DFT results

formula & system & functional & remark & result \\
\hline
clean ruthenium (0001) surface & bis(ethylcyclopentadienyl)ruthenium adsorbed on a full inhibitor layer of trimethoxy(propyl)silane (bound by Si(nPr)(OMe)3 → SiC6H15O3* + ½ H2; 1.9 per nm²), 1.57 nm² surface unit cell & r²SCAN+rVV10 & not checked against measurements & molecular adsorption energy, E(surface + molecule) − E(surface) − E(molecule) -0.86 eV \\
bare RuAl(110) & N atom (bonded to H and 2 C, and to Ru of the surface) of intact adsorbed HNEtMe, coverage 1.00 per nm² & r²SCAN ΔSCF on r²SCAN+rVV10 geometries & not checked against measurements & core-level N 1s binding-energy shift (relative to N bonded to H and 2 C in gaseous HNEtMe, after adding the adsorbate-free surface's work function) 0.14 eV; initial-state part of the N 1s shift (relative to N bonded to H and 2 C in gaseous HNEtMe, after adding the adsorbate-free surface's work function) 2.85 eV; final-state (screening) part of the N 1s shift (relative to N bonded to H and 2 C in gaseous HNEtMe, after adding the adsorbate-free surface's work function) -2.71 eV \\